Simulation summary

Compound  Symmetry  System  Theory  Remark  Result
monoclinic K₂NiNp₃O₁₂  C2/m  -  HSE06  -  calculated E_g (direct) 2.82 eV
cubic Fr₃CoH₆  Fm3̄m  -  r²SCAN  -  average QTAIM atomic volume of Fr 38.9 Å^3; average QTAIM atomic volume of Co 12.2 Å^3; average QTAIM atomic volume of H 10.1 Å^3
orthorhombic ScCo₂Si₄  Pnma  -  r²SCAN  -  shortest Co–Si distance 2.27 Å; shortest Sc–Si distance 2.68 Å
ScGa3  R-3m  -  r²SCAN  -  formation energy -0.5 eV atom⁻¹
Mn3Sc3Se8  R-3m  -  r2SCAN shifted to the HSE06 gap  -  long-wavelength limit of the optical refractive index n_∞ 3.29; high-frequency dielectric constant 10.9; n at 589 nm 2.76; long-wavelength birefringence 0.597; Δn at 589 nm 0.497; threshold energy for direct absorption of 1 per micrometer 0.76 eV
monoclinic K₂PaUSe₄  P2/m  -  r2SCAN+rVV10  -  per-atom electron population of the occupied K(3p) states 6.0; occupied K 3p band center relative to the Fermi level -15.26 eV; per-atom electron population of the occupied Pa(6d) states 2.5; per-atom electron population of the occupied Pa(5f) states 1.8; occupied Pa 5f band center relative to the Fermi level -1.02 eV; per-atom electron population of the occupied U(6d) states 2.2
tetragonal SrRhIrGe₂  I4̄m2  -  r²SCAN  metallic, and in good metals electrons carry most of the heat  κ_e (Wiedemann–Franz, 300 K) 43 W/(m K); K/G 1.46; speed of sound (longitudinal) 4.49 km s⁻¹; shear wave velocity 2.69 km s⁻¹; v_m 2.97 km s⁻¹; T_Debye 331 K; minimum lattice thermal conductivity κ_min 0.77 W/(m K)
Sc2MgSnN  P4/mmm  -  r²SCAN  -  elastic constant C11 218 GPa; elastic constant C12 58.7 GPa; elastic constant C13 60.0 GPa; elastic constant C33 161 GPa; elastic constant C44 90.6 GPa; elastic constant C66 74.1 GPa
CaAgZnIn  F-43m  -  r²SCAN  -  real permittivity ε′ at 633 nm -24; Im(ε) at 633 nm 16
Ba2RuO2Se2  C2/m  -  r²SCAN  -  K/G 1.93; speed of sound (longitudinal) 3.94 km s⁻¹; shear wave velocity 2.18 km s⁻¹; v_m 2.43 km s⁻¹; T_Debye 257 K; minimum lattice thermal conductivity κ_min 0.58 W/(m K)
Hf6Ga2B  P-62m  -  r²SCAN  -  colour parameter L* 80; a* coordinate in CIELAB color space 0.00; color parameter b* 8; chroma C* 8
hexagonal Sc₂Re₃Al  P6₃/mmc  -  r²SCAN  -  interband ε_2 averaged over 800–2500 nm 31
trigonal Hf₂Pd₄In₃  P3̄m1  -  r²SCAN  -  interband ε_2 averaged over 800–2500 nm 33
tetragonal RuZnSn₄  I4/mcm  99Ru Mössbauer spectrum  r²SCAN  -  isomeric shift of ruthenium referred to Ru metal -0.67 mm/s; quadrupolar coupling constant at the Ru nucleus 0.03 mm/s; zz component of the Ru electric-field-gradient tensor in its principal axis system 0.37 ×10²¹ V/m²; η of the EFG at Ru 0.00
KLiICl  P3m1  -  HSE06  -  calculated energy band gap 5.6 eV
rhombohedral K₂TlSmI₆  R3  -  r2SCAN+rVV10  -  shortest Sm–I distance 3.07 Å; shortest Tl–I distance 3.38 Å; shortest K–I distance 3.45 Å